DFT results

1. 4H-SiC, cobalt incorporated on the carbon sublattice (Co_C), lattice site of multiplicity 2 and Wyckoff letter a, bonded to 4 Si, bond lengths averaging 1.89 Å: DD-RSH-CAM d_min(Co–C), q = +3 2.05 Å, off-centre displacement of the Co atom at charge +3 1.43 Å, d_min(Co–Si), q = +2 2.15 Å, off-centre displacement of the Co atom at charge +2 1.21 Å, d_min(Co–Si), q = +1 2.09 Å, off-centre displacement of the Co atom at charge +1 1.15 Å